According to r²SCAN + spin-orbit coupling, La6FeTe2 in P-62m has a magnetic anisotropy energy density of 0.070 MJ/m³ and a magnetocrystalline anisotropy energy of 0.12 meV per magnetic atom.

According to r²SCAN + spin-orbit coupling, Al3 C3 Sc1 in P63/mmc (remark: The undoped crystal's own electrons and holes change the coefficient by 10 μV/K or more up to 10¹⁹ per cm³ at 600 K and up to 10²⁰ at 900 K, and the second set's often at heavier doping and lower temperature too. Those values, of which some even have their sign reversed, hang on the gap, and on giving electrons and holes the same relaxation time. r2SCAN usually makes a gap too narrow. HSE06 gives these bands a gap of 0.74 eV) has an undoped a-axis Seebeck coefficient at 300 K of -434 μV/K, an undoped a-axis Seebeck coefficient at 600 K of -299 μV/K, an undoped a-axis Seebeck coefficient at 900 K of -245 μV/K, a Seebeck tensor component Scc at 300 K without doping of 424 μV/K, a Seebeck tensor component Scc at 600 K without doping of 259 μV/K and a Seebeck tensor component Scc at 900 K without doping of 207 μV/K.

At the r²SCAN + spin-orbit coupling level, Ca2MnIr3Si4 in P-4m2 shows a magnetic anisotropy energy density of 0.46 MJ/m³ and a magnetocrystalline anisotropy energy of 0.48 meV per magnetic atom.

According to HSE, In-site Cr in Al1 As4 In3 in P-43m has a ZPL energy for electron capture by the 0 charge state of 0.54 eV, a lattice relaxation energy for electron capture by the 0 charge state of 0.22 eV, an average phonon energy for electron capture in charge state 0 of 23 meV, a HR factor S, lower limit (e⁻ capture, charge state 0) of 9.6, a classical electron capture barrier for charge state 0 of 0.12 eV and an emission peak energy for radiative electron capture in charge state 0 of 0.32 eV.

At the r²SCAN+rVV10 level, Cd3Se2S in Cc shows a root-mean-square displacement of sulfur atoms along a at 298 K of 0.125 Å, an RMS atomic displacement (S, b axis, 298 K) of 0.123 Å and a r.m.s. amplitude of thermal vibration of S along the c-axis at T = 298 K of 0.124 Å.

At the r²SCAN level, Ba1 Sr3 Zn2 in P4mm shows a density of states at the Fermi level of 0.57 per eV per atom and a bare Sommerfeld coefficient of 8.04 mJ/(mol K²).

At the r²SCAN + spin-orbit coupling level, scandium sesquiselenide in Fddd (remark: The undoped crystal's own electrons and holes change the coefficient by 10 μV/K or more up to 10¹⁸ per cm³ at 900 K, and the second set's often at heavier doping and lower temperature too. Those values hang on the gap, and on giving electrons and holes the same relaxation time. r2SCAN usually makes a gap too narrow. HSE06 gives these bands a gap of 1.30 eV) shows a Seebeck tensor component Scc at 600 K without doping of 11 μV/K and a Seebeck tensor component Scc at 900 K without doping of -5 μV/K.

According to r²SCAN + spin-orbit coupling, In1 Mn2 Ni9 in P4/mmm has a magnetic anisotropy energy density of -0.034 MJ/m³ and a magnetocrystalline anisotropy energy of -0.0030 meV per magnetic atom.

According to r²SCAN, Nb14RuPt in Cmmm has a Vzz at the Pt nucleus of 16.6 ×10²¹ V/m² and a quadrupole asymmetry parameter for platinum of 0.59.

At the r²SCAN level, CoIrGe in Pnma shows a Vzz at the Ir nucleus of 7.57 ×10²¹ V/m² and a quadrupole asymmetry parameter for iridium of 0.09.

According to r²SCAN, La2 Pd1 Pt1 Si4 in Amm2 has a Vzz at the Pt nucleus of 5.03 ×10²¹ V/m² and a quadrupole asymmetry parameter for platinum of 0.11.

According to r²SCAN+rVV10 with HSE06 band edges, P21/m Nb2Se3(10-1) on Fm-3m PbTe(100) (remark: this method failed a lab check: a barrier's change between two metals on one substrate) has a φBn of 0.02 eV and a φBp of 0.18 eV.

At the r²SCAN level, Pt5 Rh1 V2 in Amm2 shows a quadrupole asymmetry parameter for rhodium of 0.06.

According to r²SCAN + spin-orbit coupling, CaVSi2O6 in C2/c has a magnetic anisotropy energy density of 0.016 MJ/m³.

At the r²SCAN+rVV10 level, La2IrBr in R-3m shows a Vzz at the La nucleus of -1.35 ×10²¹ V/m², a magnitude of the La quadrupole coupling constant of 6.70 MHz, a highest-frequency La NQR line of 1.44 MHz, a Vzz at the Ir nucleus of -15.6 ×10²¹ V/m² and a quadrupole asymmetry parameter for iridium of 0.00.

According to r²SCAN with HSE06 band edges, Al-site Ti in Al2 Ca1 O6 Si1 in Cc (site 4a at 0.3 0.4 0.97, in the growth that favours it most) (remark: further charges may be stable) has an energy of formation for net charge 0 with the electron chemical potential at the VBM of 1.35 eV.